DFT results

| Compound | Symmetry | Case | Theory | Remark | E_surf [J/m^2] |
|---|---|---|---|---|---|
| CuAl(SO₄)₂ | C2/m | (112) slab | r2SCAN | - | 0.4 |
| rock-salt TiN | Fm-3m | (100) slab | PBEsol | - | 1.5 |
| B3 AlSb | - | (331) slab | r2SCAN | may be polar | 0.9 |
| Pb₁₅Tm₈CdSb₈O₄₈ | P1 | (1-10) slab | r2SCAN | - | 0.8 |